Computed values

Calculations on VCo<sub>3</sub>Ni<sub>4</sub> (100) [I4/mmm] (3.4 Å film) with r²SCAN (remark: doubtful) yield a surface energy of 2.5 J/m^2.

With vdW-DF-cx, we obtain for the (100) surface of PbSnS2 [Pmmn] (4.1 Å film) (remark: doubtful: it includes the strain energy of another functional's geometry) a surface energy of 0.3 J/m^2.

Calculations on NaCuF<sub>3</sub> (001) [Pnma] (5.4 Å film) with HSE12s (remark: doubtful: it includes the strain energy of another functional's geometry) yield a surface energy of 0.3 J/m^2.

With PET-OMat-S (machine-learned potential), we obtain for Ta<sub>2</sub>WO<sub>6</sub> (001) [P4<sub>2</sub>/mnm] (8.5 Å film) a surface energy of 1.6 J/m^2.

Calculations on TiIn (110) [Pmma] (10.2 Å film) with PBEsol yield a surface energy of 1.5 J/m^2.

With HSE06, we obtain for Y<sub>5</sub>Au<sub>4</sub>Al (101) [P4/mmm] (7.0 Å film) (remark: doubtful: it includes the strain energy of another functional's geometry) a surface energy of 1.3 J/m^2.

With HSE06, we obtain for TaCo (10-10) [P6<sub>3</sub>/mmc] (4.3 Å film) (remark: doubtful: it includes the strain energy of another functional's geometry) a surface energy of 2.2 J/m^2.

Calculations on Mg<sub>6</sub>La<sub>2</sub>Ge<sub>3</sub> (10-10) [P-62m] (14.2 Å film) with PBEsol yield a surface energy of 1.0 J/m^2.

With HSE12s, we obtain for the (11-20) surface of Au3Ag2In [P-6m2] (8.9 Å film) (remark: doubtful: it includes the strain energy of another functional's geometry) a surface energy of 0.7 J/m^2.

Calculations on the (10-10) surface of Cu5Si [P-62m] (7.6 Å film) with LDA (remark: doubtful: it includes the strain energy of another functional's geometry) yield a surface energy of 1.8 J/m^2.

With r²SCAN, we obtain for the (10-10) surface of Zr6CO2 [P-31m] (9.7 Å film) a surface energy of 1.7 J/m^2.

Calculations on MgLa<sub>2</sub> (110) [P4/mmm] (10.6 Å film) with HSE06 (remark: doubtful: it includes the strain energy of another functional's geometry) yield a surface energy of 0.8 J/m^2.

Calculations on LaAu<sub>4</sub> (001) [I4/mmm] (9.7 Å film) with TM (remark: doubtful: it includes the strain energy of another functional's geometry) yield a surface energy of 1.1 J/m^2.

Calculations on BaZn<sub>2</sub>Sb<sub>2</sub> (11-20) [P-3m1] (9.1 Å film) with r²SCAN+D3(BJ)-ATM yield a surface energy of 0.5 J/m^2.

With r²SCAN+rVV10, we obtain for the (100) surface of TlCuBiCl6 [C2] (10.4 Å film) (remark: doubtful: it includes the strain energy of another functional's geometry) a surface energy of 0.2 J/m^2.

Calculations on ordered Mg<sub>0.5</sub>Zn<sub>2.5</sub>Hf<sub>2</sub> (110) [P4/mmm] (4.6 Å film) with PBEsol yield a surface energy of 1.7 J/m^2.

Calculations on Mg<sub>3</sub>MnO<sub>4</sub> (100) [I4/mmm] (4.3 Å film) with rigid-ion Morse (force field) (remark: not the ground state) yield a surface energy of 1.0 J/m^2.

Calculations on the (110) surface of Cs2SiH6 [Fm-3m] (11.8 Å film) with HSE06 yield a surface energy of 0.2 J/m^2.

With r²SCAN, we obtain for Sr<sub>2</sub>SnSb<sub>2</sub> (100) [P4/mbm] (4.1 Å film) a surface energy of 0.6 J/m^2.

Calculations on Pt (110) (9.7 Å film) with PBEsol yield a surface energy of 2.3 J/m^2. Measurements on Pt (Fm-3m) find a mean surface energy of 2.28 J/m² (at the melting point).

With MACE-MPA-0 (machine-learned potential), we obtain for Ca<sub>3</sub>Bi<sub>2</sub>Sb (10-10) [P6<sub>3</sub>/mcm] (21.5 Å film) a surface energy of 0.6 J/m^2.

With MS-B86bl, we obtain for Ag<sub>2</sub>CrO<sub>2</sub> (10-10) [P-3m1] (7.6 Å film) (remark: doubtful: it includes the strain energy of another functional's geometry) a surface energy of 1.0 J/m^2.

Calculations on SrYAu<sub>2</sub>Zn<sub>2</sub> (11-20) [P-3m1] (4.5 Å film) with HSEsol (remark: doubtful: it includes the strain energy of another functional's geometry) yield a surface energy of 1.1 J/m^2.

Calculations on the (11-20) surface of CaZnPH [P63mc] (6.0 Å film) with HISS (remark: doubtful: it includes the strain energy of another functional's geometry) yield a surface energy of 0.8 J/m^2.